Simulation summary

[MACE-MPA-0 (machine-learned potential)] Pb₆HgTe₇ (I4/mmm, tetragonal): cell volume per atom = 34.7 Å3/atom
[DFT (PBEsol)] Mg₂AgAlS₄ (I4̄2m, tetragonal): conduction-band effective mass = 0.23 mₑ
[HSE03] Sc2ZrGaC (P4/mmm): theoretical Eg = 0.00 eV
[RPA@PBEsol] Mn2CdSi (P4/mmm) (remark: doubtful: it includes the strain energy of another functional's geometry): enthalpy of formation = 0.00 eV per atom